DFT results

Formula; Space group; Functional; Direct absorption onset at α = 1 μm⁻¹ [eV]; Calculated absorption onset relative to the band gap [eV]; Direct absorption onset at α = 10 μm⁻¹ [eV]; Direct contribution to the absorption coefficient at 589 nm [per μm]; Ideal solar cell efficiency for a 0.5 μm thick absorber with direct absorption only [%]
Sr₃GeS₄; #31; r²SCAN+rVV10 shifted to the HSE06 gap; 2.78; 0.01; 3.39; 0.00; 7.3
CuZnF4; C2/c; r²SCAN shifted to the HSE06 gap; 5.42; 0.13; 5.85; 0.00; 0.0
C₂H₁₀N₂O₁₂S₄Zn₃; #15; r²SCAN+rVV10 shifted to the HSE06 gap; 6.41; 0.09; 6.63; 0.00; 0.0
KInAl₂Cl₈; #148; r²SCAN+rVV10 shifted to the HSE06 gap; 5.21; 0.04; 5.54; 0.00; 0.0